DFT results

At the DFT-r2SCAN level, a neutral N vacancy (site 4 of 5) in In5GaN5Sb (space group P3m1) (36-atom cell) shows a density of states within about 0.4 eV of the Fermi level of 0.143 states/eV per atom.
At the DFT-PBEsol level, Ba₂Sr₂Se₃Te (space group No. 139) shows an energy of formation of -1.9 eV per atom.
At the HSE12s level, Ru₂Rh₃Pt₂ (space group No. 12) shows a volume of 14 Å³ per atom.
According to PBEsol+DMFT, PdSn (101̄0) (space group No. 194) (3.5 Å thin film) has a largest lasting moment of a d shell in the paramagnet of 0.014 μB, a largest instantaneous moment of a d shell of 0.658 μB and a mass enhancement of the quasiparticles of 1.009.
According to r²SCAN+D3(BJ)-ATM+SOC, Ti₆WIr₅ (010) (space group No. 65) (12.9 Å thin film) has a work function of 4.5 eV.
At the vdW-DF2 level, the neutral Sn vacancy (VSn) (4-fold site) in Sn₂Ge₃SiN₈ (space group No. 160) (28-atom supercell) shows a net spin moment of the cell of 4 μB and a largest spin moment on one atom of 0.700 μB.
According to TASK, MgBeZn₂O₄ (space group No. 121) has a median energy of the optical transitions of 11.96 eV.
At the DFT-HSE06 level, Y₆RuGa₂ (101̄0) (space group No. 189) (6.7 Å thin film) shows a work function of 3.1 eV.
At the HSEsol level, the (10-11) surface of Cu7In6 (space group R-3m) (4.4 Å film) shows a calculated band gap of 0.0 eV.
According to DFT-HSE06, Y substituting for Ba in Ba2Au3SnSb4 (space group C222) (1 in 6) has a substitution energy of 0.8 eV.
At the HISS+SOC level, an isolated sheet of NbSe₂Br₂ (space group No. 12) (1 monolayer) shows an ionization potential of 6.2 eV.
At the DFT (LDA) level, a Co dopant on a Ru site (CoRu) in RuCuAl₄ (space group No. 139) (site fraction 1/4) shows a density of states within about 0.4 eV of the Fermi level of 0.475 states/eV per atom.
At the DD-RSH-CAM level, a neutral Sn antisite on the Sr site (SnSr) in SrSnF₆ (space group No. 148) (32-atom supercell) shows a calculated widest gap near the Fermi level of 8.839 eV and a calculated gap between filled and empty levels of 8.839 eV.
At the DFT-r2SCAN level, SrLaSi₃ (100) (space group No. 63) (9.0 Å thin film) shows a surface energy of 1.1 J/m².
According to PET-OMat-S (machine-learned potential), the (010) facet of yttrium disulfide (YS₂) (space group No. 12) (8.5 Å thin film) has a surface energy of 0.7 J/m².
According to MS0, Ti substituting for In in InAl4P2As3 (space group I-4m2) (1 in 5) (remark: doubtful: it includes the strain energy of another functional's geometry) has a substitution energy of -0.3 eV.
According to HISS+SOC, the (112̄0) facet of cesium tribromide (CsBr₃) (space group No. 166) (6.4 Å thin film) has a calculated band gap of 3.7 eV.
At the r²SCAN+D3(BJ) level, an isolated sheet of cadmium bromide (CdBr₂) (space group No. 166) (2L) shows a mean electron mass of 0.33 electron masses.
According to MACE-MPA-0+D3(BJ) (machine-learned potential), Sr₆Te₂SeI₆ (space group No. 12) has a bulk modulus of 21 GPa.
At the DFT-r2SCAN level, a neutral Ca interstitial in CaCuSn (space group Pnma) (24-atom cell, from the pure elements) shows a defect formation energy of 2.6 eV.
At the DFT-r2SCAN level, neutral interstitial H (Hᵢ) in BaPdRhGe₂ (space group No. 119) (25-atom supercell) shows a largest shift of a host atom of 0.123 Å.
At the r²SCAN+SOC level, the neutral Y vacancy (VY) in YRh₄Ga₂Al (space group No. 166) (32-atom supercell) shows a density of states within about 0.4 eV of the Fermi level of 0.244 states/eV per atom.
According to r²SCAN+rVV10, Hf₆N₅ (110) (space group No. 12) (9.1 Å thin film) has a work function of 3.7 eV.
According to SCAN+rVV10, Ti₂CO (110) (space group No. 141) (4.5 Å thin film) has a density of states within about 0.2 eV of the Fermi level of 0.531 states/eV per atom.